Calculated properties

Q: What does MS0 give for cubic intermetallic LaYAl2 in Fm-3m?
A: The density of states within about 0.2 eV of the Fermi energy is 0.308 states/eV per atom and the energy per atom referenced to the P4/mmm structure is 5.65 meV per atom.